Computed values

Task: estimate the BEEF-vdW result for AgHf2N3 (space group P-3m1) (on the lattice of NaHf2N3).
Answer: me* 0.54 mₑ

Task: estimate the r²SCAN+D3(BJ) result for monoclinic AsS (space group C2/c) (at 3 GPa) (remark: doubtful).
Answer: me* 0.68 mₑ

Task: estimate the DFT (LDA) result for orthorhombic Sc3YGaN5 (space group Imm2) (remark: doubtful).
Answer: me* 0.25 mₑ

Q: What does SOGGA give for tetragonal AgCuAl2S4 (space group I-42m)?
A: The me* is 0.21 mₑ.

Task: estimate the DFT-PBEsol result for double perovskite Cs2NaYbCl6.
Answer: me* 1.14 mₑ

Task: estimate the r²SCAN+D3(BJ) result for triclinic C27H20OSe2 (space group P-1) (remark: doubtful: the cell isn't fully relaxed).
Answer: me* 3.47 mₑ

Q: What does HLE17 give for orthorhombic K2TlPO4 (space group Imm2) ((001) plane strained biaxially by -0.75%) (remark: doubtful)?
A: The me* is 1.18 mₑ.

Q: What does DFT-r2SCAN give for CdI2-type SiS2 (space group P-3m1)?
A: The me* is 0.38 mₑ.

Task: estimate the non-SCC DFTB+LJ (tight binding) result for monoclinic C8H4N2 (space group P21/c) (at 3 GPa).
Answer: me* 4.86 mₑ

Q: What does HSE06+D3 give for monoclinic SeBr3 (space group Cm) (in the TeBr3 lattice) (remark: doubtful)?
A: The me* is 2.05 mₑ.

Task: estimate the DFT-HSE06 result for tetragonal ordered Ga0.2Al0.8N (space group I4/m) (-4.5% strain applied along the [100] axis).
Answer: me* 0.38 mₑ

Q: What does optB88-vdW give for tetragonal MgPbHg2Te4 (space group I-42m)?
A: The me* is 0.26 mₑ.

Task: estimate the DFT-r2SCAN result for monoclinic YAgSSe (space group P21) (at 2 GPa).
Answer: me* 0.47 mₑ

Task: estimate the rVV10 result for C4H11NO2Te (space group Pmn21).
Answer: me* 0.86 mₑ

Task: estimate the DFT (LDA) result for rhombohedral NaBrF6 (space group R-3m) (remark: doubtful).
Answer: me* 1.55 mₑ

Q: What does DFT-r2SCAN give for rhombohedral ordered CdS0.8Se0.2 (space group R3m)?
A: The me* is 0.14 mₑ.

Q: What does DFT-r2SCAN give for monoclinic ZnAlInS2Te2 (space group C2) (remark: doubtful)?
A: The me* is 0.26 mₑ.

Task: estimate the DFT (LDA) result for orthorhombic Cs2Na2HfS4 (space group C222).
Answer: me* 0.45 mₑ

Task: estimate the DFT-r2SCAN result for trigonal Na2PtC6N6 (space group P-31m) ((0001) plane strained biaxially by +1.5%) (remark: doubtful).
Answer: me* 3.59 mₑ

Q: What does r²SCAN+rVV10 give for rhombohedral Ge4Sb2S7 (space group R-3m) (-1% strain applied along the [1-100] axis)?
A: The me* is 0.24 mₑ.

Q: What does DFT (LDA) give for orthorhombic CFN (space group Imm2)?
A: The me* is 0.87 mₑ.

Q: What does rVV10 give for CO2-III (space group Cmce)?
A: The me* is 0.71 mₑ.

Q: What does DFT-r2SCAN give for coesite (SiO2) (-0.8% strain applied along the [001] axis)?
A: The me* is 0.47 mₑ.
Experiment gives SiO2 (amorphous) an electron mass of 0.5 m_e (film, tunnelling effective mass, thermally grown thin oxide, Fowler-Nordheim tunnelling).

Q: What does DFT (LDA) give for Li4OBr2 (space group I4/mmm) (+2% biaxial strain in the (110) plane, other dimensions held)?
A: The me* is 0.42 mₑ.